formula, system, method, remark, result
clean Mo(110), "ordered monolayer of the carboxylic acid C7H6O2 (R-COOH → RCOO* + ½ H2, R = phenyl), 4.77 molecules per nm², 2 per cell", BEEF-vdW on rev-vdW-DF2 geometries, "not checked against measurements; a carboxylate has bent over, and binds through its carbon too", energy of reaction per attached molecule starting from the unfunctionalised substrate and the gas (negative if downhill) -1.98 eV
clean Cu(100), "ordered monolayer of the thiol C8H18S (R-SH → RS* + ½ H2, R = octyl), 4.51 molecules per nm², 2 per cell", rev-vdW-DF2, not checked against measurements; without the metal adatoms that real thiolates bind, energy of reaction per attached molecule starting from the unfunctionalised substrate and the gas (negative if downhill) -2.01 eV; energy change per unit area on reaction of the gas with the uncoated surface (negative if energy is released) -9.1 eV/nm²
bare Cu2O(111), "ordered monolayer of the carboxylic acid C11H5F17O2 (R-COOH → RCOO* + H*, R = 1H,1H,2H,2H-perfluorodecyl, H* on a surface anion), 3.23 molecules per nm², 1 per cell", r2SCAN+rVV10 on rev-vdW-DF2 geometries, not checked against measurements; a non-stoichiometric surface may be more stable; includes a rearrangement of the surface, energy of reaction per attached molecule starting from the unfunctionalised substrate and the gas (negative if downhill) -2.49 eV
bare Co(0001), "ordered monolayer of the alkyne C14H26 (R-C≡CH → RCC* + ½ H2, R = dodecyl), 3.81 molecules per nm², 1 per cell", rev-vdW-DF2, not checked against measurements, energy of reaction per attached molecule starting from the unfunctionalised substrate and the gas (negative if downhill) -3.00 eV; energy change per unit area on reaction of the gas with the uncoated surface (negative if energy is released) -11.4 eV/nm²; bare-substrate work function 5.22 eV
clean Ta(110), "ordered monolayer of the carboxylic acid C5H10O2 (R-COOH → RCOO* + ½ H2, R = butyl), 3.72 molecules per nm², 2 per cell", BEEF-vdW on rev-vdW-DF2 geometries, "not checked against measurements; a carboxylate has bent over, and binds through its carbon too", energy of reaction per attached molecule starting from the unfunctionalised substrate and the gas (negative if downhill) -2.76 eV
bare (0001)-oriented α-Al2O3 substrate, "ordered monolayer of the thiol C12H10S (R-SH → RS* + H*, R = biphenyl-4-yl, H* on a surface anion), 2.56 molecules per nm², 1 per cell", BEEF-vdW on rev-vdW-DF2 geometries, not checked against measurements, energy of reaction per attached molecule starting from the unfunctionalised substrate and the gas (negative if downhill) -1.32 eV
"Si(111), with one H on each top Si atom", "ordered monolayer of the alkene C4H8 (Si-H* + R-CH=CH2 → Si-CH2CH2R*, R = ethyl), 5.21 molecules per nm², 2 per cell", r2SCAN+rVV10 on rev-vdW-DF2 geometries, not checked against measurements, energy of reaction per attached molecule starting from the unfunctionalised substrate and the gas (negative if downhill) -1.39 eV
bare rutile TiO2(110), "ordered monolayer of the phosphonic acid C12H27O3P (R-PO(OH)2 → RPO3H* + H*, R = dodecyl, H* on a surface anion), 5.23 molecules per nm², 2 per cell", rev-vdW-DF2, "not checked against measurements; sensitive to the slab's thickness; not every molecule is bonded to the surface; protons moved, so the layer isn't quite the equation's product", energy of reaction per attached molecule starting from the unfunctionalised substrate and the gas (negative if downhill) -2.77 eV; energy change per unit area on reaction of the gas with the uncoated surface (negative if energy is released) -14.5 eV/nm²
bare monoclinic HfO2(-111), "ordered monolayer of the phosphonic acid C11H25O4P (R-PO(OH)2 → RPO3H* + H*, R = 11-hydroxyundecyl, H* on a surface anion), 2.29 molecules per nm², 1 per cell", BEEF-vdW on rev-vdW-DF2 geometries, "not checked against measurements; protons moved, so the layer isn't quite the equation's product", energy of reaction per attached molecule starting from the unfunctionalised substrate and the gas (negative if downhill) -3.69 eV
clean Au(111), "ordered monolayer of the carboxylic acid C19H38O2 (R-COOH → RCOO* + ½ H2, R = octadecyl), 5.49 molecules per nm², 2 per cell", rev-vdW-DF2, not checked against measurements; without the herringbone reconstruction, energy of reaction per attached molecule starting from the unfunctionalised substrate and the gas (negative if downhill) -1.25 eV; energy change per unit area on reaction of the gas with the uncoated surface (negative if energy is released) -6.8 eV/nm²; bare-substrate work function 5.47 eV
bare TiN(100), "ordered monolayer of the thiol C11H24OS (R-SH → RS* + ½ H2, R = 11-hydroxyundecyl), 3.2 molecules per nm², 2 per cell", optB88-vdW on rev-vdW-DF2 geometries, not checked against measurements, energy of reaction per attached molecule starting from the unfunctionalised substrate and the gas (negative if downhill) -2.56 eV
bare W(110), "ordered monolayer of the phosphonic acid C12H11O3P (R-PO(OH)2 → RPO3H* + ½ H2, R = biphenyl-4-yl), 4.04 molecules per nm², 2 per cell", optB88-vdW on rev-vdW-DF2 geometries, not checked against measurements, energy of reaction per attached molecule starting from the unfunctionalised substrate and the gas (negative if downhill) -3.67 eV
clean (001) surface of monoclinic WO3, "ordered monolayer of the sulfonic acid C8H18O3S (R-SO3H → RSO3* + H*, R = octyl, H* on a surface anion), 3.69 molecules per nm², 2 per cell", optB88-vdW on rev-vdW-DF2 geometries, not checked against measurements, energy of reaction per attached molecule starting from the unfunctionalised substrate and the gas (negative if downhill) -2.26 eV
clean (-111) surface of monoclinic ZrO2, "ordered monolayer of the amine C8H19N (R-NH2 → RNH2*, R = octyl), 2.25 molecules per nm², 1 per cell", rev-vdW-DF2, not checked against measurements, energy of reaction per attached molecule starting from the unfunctionalised substrate and the gas (negative if downhill) -1.91 eV; energy change per unit area on reaction of the gas with the uncoated surface (negative if energy is released) -4.3 eV/nm²
clean Ag(111), "ordered monolayer of the thiol C12H26S (R-SH → RS* + ½ H2, R = dodecyl), 5.56 molecules per nm², 2 per cell", r2SCAN+rVV10 on rev-vdW-DF2 geometries, not checked against measurements; without the metal adatoms that real thiolates bind, energy of reaction per attached molecule starting from the unfunctionalised substrate and the gas (negative if downhill) -1.78 eV
bare Ru(0001), "ordered monolayer of the alcohol C12H26O (R-OH → RO* + ½ H2, R = dodecyl), 3.97 molecules per nm², 1 per cell", optB88-vdW on rev-vdW-DF2 geometries, not checked against measurements, energy of reaction per attached molecule starting from the unfunctionalised substrate and the gas (negative if downhill) -2.15 eV